Computed values

## HgNa2OCl2 (space group Cmcm)
r2SCAN+rVV10 results
distance between the nearest mercury and oxygen atoms: 2.01 Å
distance between the nearest sodium and oxygen atoms: 2.28 Å
distance between the nearest sodium and chlorine atoms: 2.66 Å